First-principles data

At the rev-vdW-DF2//r2SCAN+rVV10 level, the reaction BuSH → SBu* + H* (by S-H scission; BuSH = butanethiol) on clean Mo(110) surface (surface cell area 1.12 nm²) (remark: r2SCAN+rVV10 missed its lab check on barriers) shows a surface reaction barrier starting from the adsorbed state of 0.15 eV and a TS energy relative to separated reactants of -1.70 eV.
According to harmonic transition-state theory on r2SCAN+rVV10//rev-vdW-DF2, the surface reaction CH₂CCHCCH* → CHCCHCCH* + H* on the Si-terminated PtSi(011) surface (axes b < a < c) (remark: the same calculation in rev-vdW-DF2 missed its lab check on barriers) has a log₁₀ of the forward rate constant kf (s⁻¹) at 200 °C of -4.5, a log₁₀ of the forward rate constant kf (s⁻¹) at 300 °C of -1.5, a log₁₀ of the forward rate constant kf (s⁻¹) at 400 °C of 0.7, a lg(k_rev/s⁻¹) at 300 °C, site-normalised, unit coverages of -1.9 and a log10 of the reactive sticking coefficient at 300 °C of 0.0.
At the r2SCAN meta-GGA level, N-substituted o-HfO₂ (Pca2₁, polar) with N on 3.12% of anion sites and compensating vacancies on 1.56% of O sites ((111)-oriented film, +2% biaxial strain, Hf₃₂O₆₁N₂ supercell) (remark: not checked against measurements) shows a theoretical band gap (counting any defect levels) of 3.9 eV.
According to transition-state theory on rev-vdW-DF2//r2SCAN+rVV10 (no better than guessing on published processes), the initial uptake of tetrakis(dimethylamido)hafnium after the inhibitor trimethoxy(phenyl)silane (100 Pa; a layer with a one-molecule gap in each cell wherever it stays) on bare W(110) surface relative to amorphous HfO₂ with 6.7 OH nm⁻² (precursor partial pressure 10 Pa) (remark: this method missed its lab check on sticking probabilities; first steps on ideal surfaces, not a film's selectivity; one patch of a glass that a learned potential made; this approach missed its lab check on selectivity; uptake on HfO2 is rough; uptake on W(110) may be too high) has a log10[uptake rate on W(110) / uptake rate on HfO₂] at 250 °C of 10.9 and a log10[uptake rate on W(110) / uptake rate on HfO₂] at 350 °C of 10.6.